First-principles data

* Cu2HgPbSSe3 [Cm], on the lattice of Cu2HgGeSSe3: PBEsol (remark: without LO-TO splitting) ω_max(Γ) 346 cm^-1
* NiIn [P6/mmm], on the lattice of CuIn: r2SCAN average distance from each atom to its closest neighbor 2.679 Å, avg. NN distance at the Ni site (10 neighbors) 2.683 Å
* orthorhombic ZnMgSSe [Pmm2, No. 25], P = 2 GPa: r2SCAN distance from Se to its farthest first-shell neighbor 2.514 Å, ΔV/V -2.986 %
* F [I4/m]: rVV10 (remark: without LO-TO splitting) ω_max(Γ) 927 cm^-1
* tetragonal NbTa2Sb [P42/mmc, No. 131]: SOGGA11 electronic DOS in a window of about ±0.2 eV centered on the Fermi energy 0.526 states/eV per atom
* monoclinic Zn2Si2PAs3 [C2, No. 5], (001) in-plane biaxial strain of +3%, no out-of-plane cell relaxation: PBEsol lowest zone-center optical phonon frequency (negative if imaginary) 82.51 cm^-1
* orthorhombic CaZrO3 (calcium zirconate) [Cmcm, No. 63]: PBEsol static relative permittivity 26.9; vs observed: CaZrO3 (perovskite, Pnma): static permittivity = 28 (ceramic, approximate)
* monoclinic Au2K2RbCsSb2 [Pm, No. 6], biaxially strained by -1.5% in the (001) plane: PET-MAD-S 1.6 (machine-learned potential) mean atomic volume 36.7 Å³ per atom
* Sc2InAlN4 [P2/m], +3.6% uniaxial strain along [100], other dimensions held: WC calculated band gap 1.28 eV
* tetragonal In2TiLa5N2 [I4/mmm, No. 139]: HISS (remark: without LO-TO splitting) ω_max(Γ) 518 cm^-1
* orthorhombic Al2InAs3 [Imm2, No. 44], biaxially strained by -2.4% in the (001) plane: PET-MAD-S 1.6 (machine-learned potential) lowest zone-center optical phonon frequency (negative if imaginary) 68.15 cm^-1, lattice thermal conductivity at 300 K, averaged over x, y and z 26.17 W m⁻¹ K⁻¹, isotopically pure lattice thermal conductivity κ_pure at 300 K, averaged over x, y and z 26.23 W m⁻¹ K⁻¹
* trigonal Nb2Ta2CN [P3m1, No. 156], biaxially strained by +1% in the (11-20) plane: HSE12s+SOC electronic DOS in a window of about ±0.2 eV centered on the Fermi energy 0.328 states/eV per atom, E_strain 4.574 meV atom⁻¹, avg. in-plane stress (+ = tension) 5.351 GPa